compound & symmetry & system & functional & remark & result \\
\hline
zinc-blende GeSi & F-43m & Hf on Si's site & DD-RSH-CAM & a charge may not be stable; a further charge may be stable & highest stable charge state 1 e \\
MgAl2O4 spinel & Fd-3m & Be on Al's site & DD-RSH-CAM & a lower state may be missing; a further charge may be stable; this method missed its lab check & highest stable charge state 1 e; lowest stable charge state -1 e \\